HgSeTeZn in No. 160 / DFT (LDA) / shear modulus (Hill average) 20.01 GPa / Young's modulus (Hill average) 53.66 GPa / elastic constant C11 87.68 GPa / elastic constant C12 42.16 GPa / elastic constant C13 37.51 GPa / elastic constant C33 96.28 GPa
O8Si2TiZr in No. 150, P321-ordered, unlike-pair fraction 100% / DFT (r2SCAN) / density 2.310 g/cm³ / mean distance to the nearest neighbour 1.706 Å / lattice constant a 5.291 Å / lattice constant c 19.17 Å
In2PBr in R3m / PET-OMAD-S+D3(BJ) (machine-learned potential) / energy of formation -0.17 eV per atom
Pb3Se2Te in No. 164, (0001)-plane biaxial strain: +1.5%, cell clamped out of plane / PW91 (remark: without LO-TO splitting) / top optical phonon 132 cm⁻¹
Co3Fe5 in No. 229 / EAM (force field) / volume 11.4 Å³ per atom
HfSnSe4, sheet / revTPSS / work function 5.81 eV
Al3P2As in P3m1, -2.4% uniaxial strain along [0001] / DFT-PBE / energy relative to the unstrained cell 5.457 meV/atom / uniaxial stress, positive in tension -3.341 GPa
ZnSiO3 in R32, +1.2% uniaxial strain along [0001] / HSE06@PBE / computed band gap 4.86 eV
BiSe in P21/c / PBE+D3(BJ) / computed band gap 0.00 eV
Bi5SbS9, sheet / DFT-PBE / computed band gap 0.91 eV
ZnSiN2 (zinc silicon nitride) in No. 156 / DFT-PBE (remark: without LO-TO splitting) / top optical phonon 985 cm⁻¹
CdZn2SSe2 in Cm, -0.5% uniaxial strain along [100] / DFT-PBE / longest distance from Cd to its first shell of neighbours 2.663 Å / mean transverse strain 0.135 %